According to r2SCAN+rVV10, a single Pb adatom on Cu(100) has a distance to the nearest Cu atom (at the easiest hop's saddle) of 2.55 Å, a height above the clean surface's outermost atom (at the easiest hop's saddle) of 2.10 Å, a Bader charge (at the easiest hop's saddle) of 0.33 e and a magnitude of its Hirshfeld spin moment (at the easiest hop's saddle) of 0.00 μB.